Simulation summary

With r²SCAN+rVV10, we obtain for octafluorocyclobutane adsorbed on bare GaAs(110) (coverage 0.74 per nm², intact) a net Bader charge on the adsorbate of -0.08 e and a vacuum level shift on adsorption of -0.12 eV.
With rev-vdW-DF2, we obtain for atomic N on Al(CH₃)-precovered (7.5 nm⁻²) Al/Ni-terminated NiAl(110) (0.94 nm² cell) a net Bader charge on the adsorbate of -1.77 e, a work function change on adsorption of -0.08 eV and a highest harmonic wavenumber of the adsorbate of 509 cm-1.
With r²SCAN+rVV10, we obtain for Ti(NMe2)4 adsorbed on Si0.5Ge0.5(100), with OH on each dimer's Si and H on its Ge, on alternate sides of the row (coverage 0.82 per nm², intact) (remark: one random arrangement of the alloy) a net Bader charge on the adsorbate of 0.09 e and a vacuum level shift on adsorption of -0.62 eV.
With rev-vdW-DF2, we obtain for CH₃CH₂I on Ru(0001) + 1.9 chd/nm² precoverage (1.59 nm² cell, chd: 1,3-cyclohexadiene) a net Bader charge on the adsorbate of 0.04 e, a work function change on adsorption of 0.02 eV and a highest harmonic wavenumber of the adsorbate of 3036 cm-1.
With rev-vdW-DF2, we obtain for Al(CH3)3 adsorbed on Al-terminated RuAl(100) precovered with 1.9 dmbd per nm² (1.61 nm² cell, dmbd: 2,3-dimethylbutadiene) a net Bader charge on the adsorbate of -0.33 e, a work function change on adsorption of 0.14 eV and a highest harmonic wavenumber of the adsorbate of 3015 cm-1.
With rev-vdW-DF2, we obtain for C2H5 adsorbed on Ir(100) a net Bader charge on the adsorbate of -0.05 e, a work function change on adsorption (one adsorbate per 1.19 nm²) of -0.38 eV and a highest harmonic wavenumber of the adsorbate of 2989 cm-1.
Calculations on TaCl5 adsorbed on GaN(0001), with NH2 on three in four of the top Ga atoms and NH3 on the rest (coverage 0.95 per nm², intact) with r²SCAN+rVV10 (remark: the slab has an unscreened polarization field) yield a net Bader charge on the adsorbate of -0.13 e and a vacuum level shift on adsorption of 1.11 eV.
Calculations on CH₃CHCHC(ads) on Pt(111) with rev-vdW-DF2 yield a net Bader charge on the adsorbate of -0.10 e, a work function change on adsorption (one adsorbate per 1.29 nm²) of -0.64 eV and a highest harmonic wavenumber of the adsorbate of 3023 cm-1.
With rev-vdW-DF2, we obtain for H₂ adsorbed on an aluminum-terminated Al₃Ta(110) slab precovered with 2.9 iodine atoms per nm² (1.4 nm² cell) a net Bader charge on the adsorbate of -0.02 e, a work function change on adsorption of -0.01 eV and a highest harmonic wavenumber of the adsorbate of 4268 cm-1.
With rev-vdW-DF2, we obtain for SiHI2 adsorbed on Si-terminated C54-TiSi2(111) precovered with 8.8 Si per nm² (1.36 nm² cell) a net Bader charge on the adsorbate of -0.03 e, a work function change on adsorption of -0.08 eV and a highest harmonic wavenumber of the adsorbate of 2141 cm-1.
With rev-vdW-DF2, we obtain for SiH₃CH₃ adsorbed on the Si-precovered (13.7 nm⁻²), Co/Si-terminated (100) surface of CoSi (1.17 nm² cell) a net Bader charge on the adsorbate of -0.05 e, a work function change on adsorption of -0.05 eV and a highest harmonic wavenumber of the adsorbate of 3021 cm-1.
With r²SCAN+rVV10, we obtain for WF₆ adsorbed on the clean TiC(100) surface (coverage 0.82 per nm², intact) (remark: at best metastable, as a reacted form is lower in r2SCAN+rVV10) a net Bader charge on the adsorbate of -0.92 e and a work function change on adsorption of 1.23 eV.
Calculations on CH₂OH adsorbed on Mo(321) already carrying 10.8 F adatoms per square nanometre (1.11 nm² cell) with rev-vdW-DF2 yield a net Bader charge on the adsorbate of -0.27 e, a work function change on adsorption of 0.06 eV and a highest harmonic wavenumber of the adsorbate of 3560 cm-1.
With rev-vdW-DF2, we obtain for CHOH adsorbed on Rh(111) precovered with 1.3 hfac per nm² (1.57 nm² cell, hfac: hexafluoroacetylacetonate) a net Bader charge on the adsorbate of -0.09 e, a work function change on adsorption of -0.17 eV and a highest harmonic wavenumber of the adsorbate of 3237 cm-1.
With rev-vdW-DF2, we obtain for WF6 adsorbed on Si-terminated tetragonal WSi2(112) precovered with 14.5 Si per nm² (1.24 nm² cell) (remark: an adsorbed state may be short-lived; the search may have missed a lower arrangement of the layer) a net Bader charge on the adsorbate of -0.35 e, a work function change on adsorption of 0.63 eV and a highest harmonic wavenumber of the adsorbate of 688 cm-1.
With rev-vdW-DF2, we obtain for CH₃CH₂CHC adsorbate on Ni₂Al₃(101̄1), Al-terminated a net Bader charge on the adsorbate of -2.64 e, a work function change on adsorption (one adsorbate per 1.21 nm²) of 0.03 eV and a highest harmonic wavenumber of the adsorbate of 3003 cm-1.
With rev-vdW-DF2, we obtain for H_ad on the Si-terminated NbSi₂(101̄2) slab already carrying 16.9 Nb adatoms per nm² (1.53 nm² cell) (remark: the surface itself rearranges; the layer rearranges into a lower form than its reference; an adsorbed state may be short-lived; the layer is metastable) a net Bader charge on the adsorbate of -0.57 e, a work function change on adsorption of -0.01 eV and a highest harmonic wavenumber of the adsorbate of 1142 cm-1.
Calculations on Br adatom on Si-precovered (20.7 per nm²), Si-terminated Mo₃Si(110) (1.35 nm² cell) with rev-vdW-DF2 (remark: the surface itself rearranges; the layer rearranges into a lower form than its reference; an adsorbed state may be short-lived; the layer is metastable) yield a net Bader charge on the adsorbate of -0.63 e, a work function change on adsorption of 0.21 eV and a highest harmonic wavenumber of the adsorbate of 184 cm-1.
Calculations on HN(CH3)2 adsorbed on Al-terminated γ-TiAl(110) precovered with 17.5 Al per nm² (1.37 nm² cell) with rev-vdW-DF2 yield a net Bader charge on the adsorbate of -0.12 e, a work function change on adsorption of -0.77 eV and a highest harmonic wavenumber of the adsorbate of 3235 cm-1.
Calculations on Pt(MeCp)Me3 adsorbed on hydroxylated monoclinic HfO2(001), with 7.6 bridging OH per nm² (coverage 0.95 per nm², intact) with r²SCAN+rVV10 yield a net Bader charge on the adsorbate of 0.03 e and a vacuum level shift on adsorption of -0.57 eV.
Calculations on Al(C₂H₅)₃ on the Al/Co-terminated (110) surface of CoAl at an initial CO coverage of 4.4 nm⁻² (0.91 nm² cell) with rev-vdW-DF2 (remark: a bond is so stretched that an adsorbate may be little more than its pieces; a pose with a barely broken bond is lower; an adsorbed state may be short-lived; it may split as it lands) yield a net Bader charge on the adsorbate of 0.32 e, a work function change on adsorption of -0.61 eV and a highest harmonic wavenumber of the adsorbate of 3039 cm-1.
Calculations on EtCp adsorbed on Ni/Si-terminated NiSi(111) precovered with 1.3 (EtCp) per nm² (1.54 nm² cell) with rev-vdW-DF2 yield a net Bader charge on the adsorbate of -1.73 e, a work function change on adsorption of -0.07 eV and a highest harmonic wavenumber of the adsorbate of 3089 cm-1.